Computed values

Crystal & Space group & Method & Energy above hull (E$_{hull}$) [meV per atom] & Energy of cohesion [eV atom⁻¹] & Crystal density [g/cc] & ΔE$_{f}$ with SOC [eV atom⁻¹] \\
\hline
Cs3BaPb2Br9 & P-3m1 & r2SCAN+rVV10 & 72 & 3.32 & 4.25 & -1.671 \\
monoclinic Rb$_{2}$Sc$_{2}$PaTe$_{6}$ & C2/m & r2SCAN+rVV10 & 3 & 4.27 & 5.06 & -1.352 \\